DFT results

Task: estimate the r2SCAN result for a (0 0 1)-oriented surface of Ru3Ga4 [C2/m] (slab thickness = 14.3 Å).
Answer: vacuum work function 4.26 eV